Computed values

## ZrSiO4 [I41/amd], vacancy of Zr, net spin 1 μB at charge -3 and 0 μB at charge -4
r²SCAN results
remark: one charge is never the lowest (negative U)
mass-weighted displacement ΔQ between charge states -3 and -4: 1.67 amu^½ Å
largest single-atom relaxation between charge states -3 and -4: 0.10 Å

## TiO2/ZrO2 superlattice (rutile phase, (100) stacking), 7 and 1 cation planes in turn, stress-free, space group P2/m, the ideal rutile cell's axes
DFT-LDA results
remark: not checked against measurements; the rutile cell can't hold a distortion that may lower it; functionals disagree on whether it's polar; undoped rutile TiO2 comes out much too soft
P_ion (formal charges): 0.0 μC cm⁻²

## monoclinic HfO2 [P2_1/c], O monovacancy complexed with Sr replacing Hf, in its lowest form at each charge
HSE results
remark: not checked against measurements
relaxation volume (charge state -1, electron reservoir at the VBM): 8.3 Å³
defect relaxation volume in charge state -1 at EF = E_CBM: 8.2 Å³

## initially bare α-Al2O3(1-102), after replacing 4.1 O per nm² by 2 F each, reaction O(surface) + 2 HF(g) → 2 F(surface) + H2O(g), 1.22 nm² cell
HSE06//r2SCAN+rVV10 results
remark: not checked against measurements; a rebuilt layer, which a real surface needn't reach
mean reaction energy between zero coverage and this coverage: -2.09 eV
mean ΔE_rxn from 1.6 nm⁻² up to this coverage: -2.14 eV

## Rh adatom on single-layer 1T-SnS2
r2SCAN+rVV10 results
remark: this method missed its lab check on barriers
hopping barrier along the easiest diffusion direction: 1.697 eV

## GaN(000-1) surface with spectator H adatoms away from the reaction site, reaction C2H5* + H* → C2H6(g) (recombinative desorption) at two neighbouring top atoms (N-C2H5 and N-H), H on three top atoms in four, 1.05 nm² cell
transition-state theory on rev-vdW-DF2//r2SCAN+rVV10 results
remark: r2SCAN+rVV10 missed its lab check on barriers; a spin crossing wasn't calculated; its electronic state is in doubt
log10[k(700 °C)/s⁻¹]: -3.3
log10[k(900 °C)/s⁻¹]: 0.0
log10[k(1100 °C)/s⁻¹]: 2.3

## interstitial H near the interface of HfO2 on In-terminated InP(001), 6.2 Å into the InP from interface 2, the lower cation-terminated (001) face of InP against HfO2, bonded to 1 P at charge +1, bonded to 1 In at charge -1, Fermi level at the VBM of InP, against H2 molecules
r²SCAN results
remark: one site in one model; not checked against measurements
ΔEf, charge state 0: 1.62 eV

## amorphous multicomponent oxide with In, Ga and Zn cations in a mole ratio of 1:4:1, Ga atom (neighbours O at 1.84, 1.85, 1.87 and 1.91 Å; nearest metal Ga at 3.09 Å; 3.48 Å from the defect) at an O vacancy with one H 4.3 Å away (charge 0; as H on metal; the missing O was bonded to 3 Ga; the metals nearest to the vacant site are Ga at 1.7 Å, Zn at 2.0 Å, In at 2.1 Å, Ga at 3.1 Å and Zn at 3.4 Å)
r²SCAN results
remark: a learned potential made the glass; this form is never the stable one in HSE06
s-orbital spin population in the atom's PAW sphere: 0.002 electrons
p-orbital spin population in the atom's PAW sphere: 0.002 electrons
d-orbital spin population in the atom's PAW sphere: 0.001 electrons

## cubic In2O3 (space group Ia-3) in which I replaces 1.04% of the O atoms (4.8×10²⁰ cm⁻³), periodic array of neutral dopants, at the undoped r2SCAN lattice, no spin-orbit coupling
r²SCAN results
remark: not checked against measurements
EF − E_CBM: 0.841 eV

## MoN [Pnma], Sn migration by the interstitial mechanism, axes b < c < a
r²SCAN results
net atomic charge of Sn from Bader analysis, lowest-energy state: 1.50 e
μ(Sn) in the lowest-energy state: 0 μB
relaxation volume in the lowest-energy state: 29.7 Å³
shortest Sn–N interatomic distance in the most stable configuration: 2.20 Å
shortest Sn–Mo interatomic distance in the most stable configuration: 2.76 Å

## Te at the coincidence interface of Cu(111) with β-Si3N4(0001), one solute atom per 0.50 nm², matched at 9:1 surface cells, rotated by 0°, Si3N4 strained by -0.3% and -0.3%
RPBE results
remark: the same calculation in r2SCAN missed its lab check; an idealized interface, with no sites tried inside the Si3N4; the conductor would break within itself first; the fracture surfaces are metastable
Rice-Wang embrittlement energy per solute atom, signed negative for embrittlers and positive for cohesion enhancers, solute ending up on the Cu fracture surface: -1.67 eV

## cubic In2O3, Mg replacing In complexed with Hf replacing In, charge +1, spin 1/2, on the In site with 6 O at a mean 2.18 Å and the In site with 6 O at a mean 2.19 Å, about C1 symmetry, nucleus: O with 1 Mg at 2.18 Å and 2 In at 2.19 to 2.29 Å, with the most spin
PBEsol on HSE06 geometries results
¹⁷O Fermi contact term: -21.8 MHz
A_dip(¹⁷O) (A∥ = A_iso + 2A_dip): -76.1 MHz
¹⁷O nuclear quadrupole coupling e²Qq/h: -8.21 MHz
site spin magnetisation (Voronoi-cell integration): 0.519 electrons

## SiO2(101) (α-cristobalite, 4.9 single silanols/nm²), reaction O-La(C5H5)2* + H2O → O-La(C5H5)(OH)* + CpH (co-reactant's ligand exchange; following O-H* + LaCp3 → O-La(C5H5)2* + CpH; the grafted La is bonded to two O and two OH of the surface), 1.63 nm² cell
r2SCAN+rVV10 results
remark: not checked against measurements
adsorption energy E_ads of the reactant (negative = exothermic): -0.84 eV
overall reaction energy ΔE (isolated reactants → isolated products): 0.30 eV
energy change on going from infinitely separated reactants to surface-bound products, before any desorb: -0.14 eV
gaseous product desorption energy: 0.44 eV

## first transition state in the aqueous oxidation of the Si-Si bond of Si(OH)3-SiH2BH3⁻ (a cluster model of boron-doped silicon) by peracetic acid, 3 further explicit waters, etchant at 1 mol/L, multistep oxidation; at this point: Si-O forms
B3LYP-D4/C-PCM results
internuclear distance of the scissile Si–Si bond to the leaving group: 2.350 Å
imaginary frequency magnitude: 98 cm^-1
internuclear distance of the nascent Si–O bond: 2.315 Å
angle between the incoming and leaving groups at the reaction center: 89 deg

## gaseous HfCl(OMe)2, name: chlorodimethoxohafnium
binary-encounter-Bethe (BEB) theory on G0W0 levels//ωB97X-D3(BJ) results
remark: not checked against measurements
total ionisation cross section σ_ion for 50 eV electrons: 17.0 Å²
total ionisation cross section σ_ion for 70 eV electrons: 18.0 Å²
total ionisation cross section σ_ion for 100 eV electrons: 17.5 Å²
total ionisation cross section σ_ion for 200 eV electrons: 14.0 Å²
total ionisation cross section σ_ion for 500 eV electrons: 8.29 Å²
total ionisation cross section σ_ion for 1000 eV electrons: 5.04 Å²

## 2-atom Re cluster on CH3-covered Si(111) with full coverage of one CH3 on each top-layer Si atom, lowest flat-lying form
r2SCAN+rVV10 results
shortest intracluster Re–Re distance: 2.05 Å
shortest bond length to surface H: 2.50 Å
sum of the Bader charges of the cluster atoms: 0.02 e
cluster-projected net spin moment, Hirshfeld scheme: 1.9 μB
E_adh (vs. isolated cluster at its as-adsorbed geometry, positive if bound): 0.43 eV

## clean anatase TiO2(101), surface O atom (bonded to 3 Ti, and to Si of the adsorbate; 0.3 Å below the adsorbate-free surface's top heavy atom) beside intact adsorbed SiF4, coverage 0.86 per nm²
r2SCAN+rVV10 results
remark: at best metastable, as a reacted form is lower
min. O-Ti bond distance: 2.11 Å
longest O–Ti bond length: 2.21 Å
O–Si bond length to the adsorbate: 1.73 Å

## AlAs [F-43m], in biaxial tension in (111), equal strains in the plane, free along its normal
r²SCAN results
relative volume change at 24% biaxial strain: 42.0 %
relative volume change at 26% biaxial strain: 45.8 %

## amorphous Si3N4 with 4.3 F and 4.3 NH per nm², band of the Si-N stretch of NH bonded to two Si (mixed with the Si-F stretch of F bonded to Si; one mode per cell), 1.2 nm² cell
r2SCAN+rVV10 results
remark: such values missed their lab check in r2SCAN+rVV10; one small patch, and a learned potential made the glass
ω_harm: 933 cm^-1

## amorphous In-Ga oxide (In:Ga = 1:2), O atom (bonded to 2 In and 1 Ga; to 2 In and 2 Ga without the defect; 3.68 Å from the defect) at interstitial H (charge -1; as a hydroxyl; nearest metals Ga at 2.5 Å, Ga at 2.6 Å, In at 2.8 Å, In at 3.0 Å and In at 3.1 Å)
HSE06 on r2SCAN geometries results
remark: such values missed their lab check; a learned potential made the glass; metals trap two of the electrons, and in HSE06 such forms are almost never as stable as charge +1; includes a lasting rearrangement of the glass
oxygen-17 quadrupolar coupling C_Q: 5.21 MHz

## wurtzite AlN with Ca on 16.7% of the cation sites and Si on 16.7% of the cation sites, (0001) film at +3% biaxial strain, one quasi-random Al32Ca8Si8N48 cell, lowest unconstrained path found for polarization reversal in 48 formula units
r2SCAN+rVV10 results
remark: not checked against measurements
energy barrier for polarization reversal: 58.2 meV per formula unit

## CH3OH* decomposition to CH2OH* + H* over Rh(111) in the presence of coadsorbed ethylcyclopentadienyl (EtCp) at 1.9 nm⁻², 1.57 nm² cell
harmonic transition-state theory on rev-vdW-DF2 results
remark: this method missed its lab check on clean surfaces' barriers
base-10 logarithm of the forward reaction rate constant in s⁻¹ at 200 °C: 3.4
base-10 logarithm of the forward reaction rate constant in s⁻¹ at 300 °C: 4.9
base-10 logarithm of the forward reaction rate constant in s⁻¹ at 400 °C: 5.9
base-10 logarithm of the per-site reverse rate constant in s⁻¹ at 300 °C and unit coverages: 5.2
log10 of the probability of reaction per impinging gas molecule at 300 °C, provided the layer does not block it: -5.6

## YAl3N4 [Cm], vanadium (V, which isn't a vacancy) on Al's site, an ordered alloy, on the 2a site with 4 N neighbours at a mean 1.95 Å
DD-RSH-CAM results
remark: this method missed its lab check on levels
full width at half maximum of the emission band at 300 K for electron capture at charge +1: 0.69 eV

## B(NH2)(OH)–NHB(NH2)2 cluster model of boron nitride with its B–N bond cleaved by HF in aqueous solution, 3 further explicit waters, etchant at 1 mol/L, associative path
ωB97M-V/SMD//B3LYP-D4 results
remark: this method missed its lab check
Gibbs free energy change from the separated reactants to the product complex at 25 °C: -54.7 kJ/mol

## HfSiO4 [I4_1/amd], interstitial H complexed with B replacing Si, charge -1, spin 1/2, about C1 symmetry, nucleus: O with 1 Si at 1.65 Å and 2 Hf at 2.08 to 2.26 Å, 2.79 Å from the atom with the most spin
HSE results
remark: this charge is never the stable one
¹⁷O Fermi contact term: -46.3 MHz
A_dip(¹⁷O) (A∥ = A_iso + 2A_dip): -7.26 MHz
¹⁷O nuclear quadrupole coupling e²Qq/h: 3.07 MHz
EFG asymmetry parameter η: 0.87
site spin magnetisation (Voronoi-cell integration): 0.054 electrons
s-orbital spin population in the atom's PAW sphere: 0.005 electrons

## one O2 molecule on a suspended 1H-MoS2 monolayer with a nanopore of one ring, three Mo and three S columns missing
rev-vdW-DF2 on r2SCAN+rVV10 geometries results
remark: r2SCAN+rVV10 missed its lab check on the few such cases measured; the empty sheet may be in a higher spin state; one such state, which may not be the lowest
ΔE for dissociative chemisorption from the free gas: -6.71 eV

## cubic GaAs, B replacing Ga complexed with an As-on-Ga antisite, in its lowest form at each charge
r²SCAN results
relaxation volume (charge state +2, electron reservoir at the VBM): -13.5 Å³
defect relaxation volume in charge state +2 at EF = E_CBM: 22.0 Å³
lowest (most negative or least positive) strain derivative of the formation energy among defect orientations, (001) biaxial tension, charge state +2, Fermi level at the valence band maximum: 68 meV/%
(dE_f/dε_∥)_max over orientations, (001) biaxial strain, tension positive, q = +2, EF = E_VBM: 74 meV/%
minimum ∂E_form/∂ε over orientations, uniaxial tension along [110] with lateral relaxation, charge state +2, Fermi level at Ev: 32 meV/%
maximum strain derivative of the defect formation energy over orientations, uniaxial tension along [110], charge state +2, Fermi level at the VBM: 38 meV/%

## zinc-blende InSb [F-43m], interstitial Ru
r2SCAN+rVV10 with HSE06 band edges results
remark: an unsure finite-size correction; a lower state may be missing; spin-orbit coupling matters here, and is left out; less sure for a partly filled d or f shell; a charge may not be stable; the guest may have taken a host atom's site; this method missed its lab check
ε(+1/+2) − Ev: 0.11 eV
Ec − ε(+1/+2): 0.25 eV

## Si dangling bond (backed by three Si) with added Br near the interface of SiO2 on Si0.75Ge0.25(001) strained to Si, 0.8 Å into the Si0.75Ge0.25 from interface 2
HSE results
remark: one site in one model; the site was built around H, so may be tight; a lower structure may be missing; not checked against measurements
Eb(Br) at constant q = 0 (vs. free Br atom, Eb > 0 means bound): 2.39 eV
Eb vs. free Br atom (EF = EV of Si0.75Ge0.25, positive when bound): 2.39 eV
energy gain on capture of a neutral Br atom from vacuum (Fermi level at the centre of the Si0.75Ge0.25 gap, positive if exothermic): 2.39 eV
Br binding energy Eb (free-atom reference, positive if bound, EF at the Si0.75Ge0.25 CBM): 2.15 eV

## (001)-oriented SnF4 surface, reaction Sn* + 4 F* + CO(g) → Sn vacancy + SnF4(CO)(g) at a top Sn atom (originally bonded to 6 F), 1.65 nm² cell
r2SCAN+rVV10 results
remark: not checked against measurements
overall reaction energy per atom removed: 4.21 eV

## NiAl [Pm-3m], under a constant hydrostatic tension of 2 GPa, in shear on (110) along [001], other stresses relaxed, stress and strain counted from the hydrostatic state
RPBE results
true (Cauchy) shear stress when sheared by 1.4%: 1.46 GPa
true (Cauchy) shear stress when sheared by 3.5%: 3.62 GPa
true (Cauchy) shear stress when sheared by 7%: 7.02 GPa
true (Cauchy) shear stress when sheared by 10.5%: 9.91 GPa
true (Cauchy) shear stress when sheared by 14%: 12.1 GPa
true (Cauchy) shear stress when sheared by 17.5%: 13.4 GPa

## a-InGaZnO4 (6.9 OH/nm²), band of the umbrella of CH3 bonded to Al (one mode per cell) at the reacting site after the step O-H* + O-AlMe2* → (O)2AlMe* + CH4 (earlier: AlMe3 monomer binds at O-H and loses Me as CH4), 1.2 nm² cell
GGA-PBEsol results
remark: such values missed their lab check in r2SCAN+rVV10; one small patch, and a learned potential made the glass; another conformer than in r2SCAN+rVV10; the product may have lower forms
ω_harm: 1159 cm^-1